{"formula": "wurtzite Al₀.₆₇Sc₀.₃₃N alloyed with B at 16.7% of the cation sites", "case": "zero stress, single Al₂₄Sc₁₆B₈N₄₈ SQS, monodomain state", "xc": "r2SCAN", "remark": "the same calculation in r2SCAN+rVV10 missed its lab check", "piezoelectric charge constant d33 [pm/V]": 19.4, "piezoelectric charge constant d31 [pm/V]": -6.7, "piezoelectric charge constant d15 [pm/V]": -1.6, "d33,f (clamped film, along c) [pm/V]": 11.47}
{"formula": "lithium- and phosphorus-codoped wurtzite GaN, with 12.5% and 12.5% of cation sites occupied, respectively", "case": "zero stress, single Ga₃₆Li₆P₆N₄₈ SQS, monodomain state", "xc": "r2SCAN", "remark": "the same calculation in r2SCAN+rVV10 missed its lab check", "piezoelectric charge constant d33 [pm/V]": 1.5, "piezoelectric charge constant d31 [pm/V]": -1.1, "piezoelectric charge constant d15 [pm/V]": -2.7, "d33,f (clamped film, along c) [pm/V]": 0.93}
{"formula": "calcium- and hafnium-codoped wurtzite AlN, with 25% and 25% of cation sites occupied, respectively", "case": "zero stress, single Al₂₄Ca₁₂Hf₁₂N₄₈ SQS, monodomain state", "xc": "r2SCAN", "remark": "the same calculation in r2SCAN+rVV10 missed its lab check", "piezoelectric charge constant d33 [pm/V]": 30.4, "piezoelectric charge constant d31 [pm/V]": -10.9, "piezoelectric charge constant d15 [pm/V]": -3.5, "d33,f (clamped film, along c) [pm/V]": 15.23}
{"formula": "polar orthorhombic Pca2_1 phase of HfO₂ with 12.5% of its cations replaced by Al clustered on neighbouring sites and 3.12% of its O sites vacant for charge compensation", "case": "0 GPa, relaxed Hf₂₈Al₄O₆₂ supercell, single domain, 1-axis on the long axis, 3-axis on the polarization vector as defined from cubic fluorite", "xc": "PBEsol", "remark": "not checked against measurements", "piezoelectric charge constant d33 [pm/V]": -3.0, "piezoelectric charge constant d31 [pm/V]": -3.6, "piezoelectric charge constant d32 [pm/V]": -0.8, "piezoelectric charge constant d15 [pm/V]": -4.2, "piezoelectric charge constant d24 [pm/V]": 5.8, "d33,f (clamped film, along c) [pm/V]": -4.18}
{"formula": "magnesium- and tungsten-codoped wurtzite GaN, with 6.25% and 2.08% of cation sites occupied, respectively", "case": "zero stress, single Ga₄₄Mg₃WN₄₈ SQS, monodomain state", "xc": "LDA", "remark": "the same calculation in r2SCAN+rVV10 missed its lab check", "piezoelectric charge constant d33 [pm/V]": 3.4, "piezoelectric charge constant d31 [pm/V]": -1.7, "piezoelectric charge constant d15 [pm/V]": -3.4, "d33,f (clamped film, along c) [pm/V]": 2.48}
{"formula": "beryllium- and tin-codoped wurtzite AlN, with 4.17% and 4.17% of cation sites occupied, respectively", "case": "zero stress, single Al₄₄Be₂Sn₂N₄₈ SQS, monodomain state", "xc": "r2SCAN", "remark": "the same calculation in r2SCAN+rVV10 missed its lab check", "piezoelectric charge constant d33 [pm/V]": 5.0, "piezoelectric charge constant d31 [pm/V]": -2.0, "piezoelectric charge constant d15 [pm/V]": -2.4, "d33,f (clamped film, along c) [pm/V]": 3.86}
{"formula": "Sc- and F-doped o-ZrO₂ (Pca2₁), Sc on 12.5% of cation sites and F on 6.25% of anion sites", "case": "no applied stress, random alloy modelled by one Zr₂₈Sc₄O₆₀F₄ SQS, single-domain, axis convention: 1 the longest axis, 3 parallel to P on the fluorite-referenced branch", "xc": "r2SCAN+rVV10", "remark": "not checked against measurements", "piezoelectric charge constant d33 [pm/V]": -1.9, "piezoelectric charge constant d31 [pm/V]": -2.3, "piezoelectric charge constant d32 [pm/V]": -3.0, "piezoelectric charge constant d15 [pm/V]": -3.2, "piezoelectric charge constant d24 [pm/V]": 7.2, "d33,f (clamped film, along c) [pm/V]": -3.60}
{"formula": "Ge-doped, O-deficient polar orthorhombic Pca2_1 Hf₀.₅Zr₀.₅O₂ with Ge on 6.25% of cation sites and uncompensated vacancies on 1.56% of O sites", "case": "no applied stress, random alloy modelled by one Hf₁₅Zr₁₅Ge₂O₆₃ SQS, single-domain, axis convention: 1 the longest axis, 3 parallel to P on the fluorite-referenced branch", "xc": "HSE06", "remark": "not checked against measurements", "piezoelectric charge constant d33 [pm/V]": -2.1, "piezoelectric charge constant d31 [pm/V]": -5.0, "piezoelectric charge constant d32 [pm/V]": -1.7, "piezoelectric charge constant d15 [pm/V]": -7.2, "piezoelectric charge constant d24 [pm/V]": 8.1, "d33,f (clamped film, along c) [pm/V]": -3.83}
{"formula": "polar orthorhombic (Pca21) Hf0.5Zr0.5O2 with Ti on 3.12% of the cation sites", "case": "stress-free, one quasi-random Zr16Hf15TiO64 cell, single domain, axis 1 the long one and 3 along the polarization as counted from fluorite", "xc": "HSE06", "remark": "not checked against measurements", "piezoelectric charge constant d33 [pm/V]": -2.0, "piezoelectric charge constant d31 [pm/V]": -6.3, "piezoelectric charge constant d32 [pm/V]": -2.2, "piezoelectric charge constant d15 [pm/V]": -5.6, "piezoelectric charge constant d24 [pm/V]": 5.9, "d33,f (clamped film, along c) [pm/V]": -3.97}
{"formula": "zinc- and titanium-codoped wurtzite AlN, with 16.7% and 16.7% of cation sites occupied, respectively", "case": "zero stress, single Al₃₂Zn₈Ti₈N₄₈ SQS, monodomain state", "xc": "r2SCAN", "remark": "the same calculation in r2SCAN+rVV10 missed its lab check", "piezoelectric charge constant d33 [pm/V]": 7.5, "piezoelectric charge constant d31 [pm/V]": -2.9, "piezoelectric charge constant d15 [pm/V]": -2.2, "d33,f (clamped film, along c) [pm/V]": 5.15}
{"formula": "HfO₂ (polar orthorhombic, Pca2_1) co-doped with Gd on 6.25% and Sc on 6.25% of cation sites, with charge-compensating vacancies on 3.12% of the O sublattice", "case": "no applied stress, random alloy modelled by one Hf₂₈Gd₂Sc₂O₆₂ SQS, single-domain, axis convention: 1 the longest axis, 3 parallel to P on the fluorite-referenced branch", "xc": "r2SCAN+rVV10", "remark": "not checked against measurements", "piezoelectric charge constant d33 [pm/V]": -1.9, "piezoelectric charge constant d31 [pm/V]": -1.1, "piezoelectric charge constant d32 [pm/V]": -2.3, "piezoelectric charge constant d15 [pm/V]": -0.9, "piezoelectric charge constant d24 [pm/V]": 7.1, "d33,f (clamped film, along c) [pm/V]": -3.00}
{"formula": "polar o-Hf₀.₅Zr₀.₅O₂ with 3.12% of the cations replaced by Te", "case": "no applied stress, random alloy modelled by one Zr₁₆Hf₁₅TeO₆₄ SQS, single-domain, axis convention: 1 the longest axis, 3 parallel to P on the fluorite-referenced branch", "xc": "r2SCAN", "remark": "not checked against measurements", "piezoelectric charge constant d33 [pm/V]": -1.4, "piezoelectric charge constant d31 [pm/V]": -3.9, "piezoelectric charge constant d32 [pm/V]": -2.0, "piezoelectric charge constant d15 [pm/V]": -3.5, "piezoelectric charge constant d24 [pm/V]": 7.4, "d33,f (clamped film, along c) [pm/V]": -3.14}
{"formula": "HfO₂ (polar orthorhombic, Pca2_1) co-doped with Gd on 12.5% and Si on 6.25% of cation sites, with charge-compensating vacancies on 3.12% of the O sublattice", "case": "no applied stress, random alloy modelled by one Hf₂₆Gd₄Si₂O₆₂ SQS, single-domain, axis convention: 1 the longest axis, 3 parallel to P on the fluorite-referenced branch", "xc": "PBEsol", "remark": "not checked against measurements; the polar phase is strongly distorted; functionals disagree widely", "piezoelectric charge constant d33 [pm/V]": -63.1, "d33,f (clamped film, along c) [pm/V]": -36.90}
{"formula": "Lu-substituted polar orthorhombic ZrO₂ with Lu on 6.25% of cation sites and 1.56% of the O sites vacant to compensate it", "case": "no applied stress, random alloy modelled by one Zr₃₀Lu₂O₆₃ SQS, single-domain, axis convention: 1 the longest axis, 3 parallel to P on the fluorite-referenced branch", "xc": "r2SCAN", "remark": "not checked against measurements", "piezoelectric charge constant d33 [pm/V]": -1.5, "piezoelectric charge constant d31 [pm/V]": -2.7, "piezoelectric charge constant d32 [pm/V]": -3.0, "piezoelectric charge constant d15 [pm/V]": -3.1, "piezoelectric charge constant d24 [pm/V]": 8.9, "d33,f (clamped film, along c) [pm/V]": -3.29}
{"formula": "La- and Cl-doped o-ZrO₂ (Pca2₁), La on 3.12% of cation sites and Cl on 1.56% of anion sites", "case": "no applied stress, random alloy modelled by one Zr₃₁LaO₆₃Cl SQS, single-domain, axis convention: 1 the longest axis, 3 parallel to P on the fluorite-referenced branch", "xc": "r2SCAN+rVV10", "remark": "not checked against measurements", "piezoelectric charge constant d33 [pm/V]": -2.7, "piezoelectric charge constant d31 [pm/V]": -3.2, "piezoelectric charge constant d32 [pm/V]": -3.2, "piezoelectric charge constant d15 [pm/V]": -3.5, "piezoelectric charge constant d24 [pm/V]": 7.9, "d33,f (clamped film, along c) [pm/V]": -4.64}
{"formula": "wurtzite Al0.75Sc0.25N with B on 2.08% of the cation sites", "case": "stress-free, one quasi-random Al35Sc12BN48 cell, single domain", "xc": "LDA", "remark": "the same calculation in r2SCAN+rVV10 missed its lab check", "piezoelectric charge constant d33 [pm/V]": 19.7, "piezoelectric charge constant d31 [pm/V]": -7.2, "piezoelectric charge constant d15 [pm/V]": -2.6, "d33,f (clamped film, along c) [pm/V]": 11.02}